Computed values

We ran DFT-PBEsol on CuHfNS (space group No. 166) and found that its hole mass (harmonic mean over directions) is 0.830 m_e.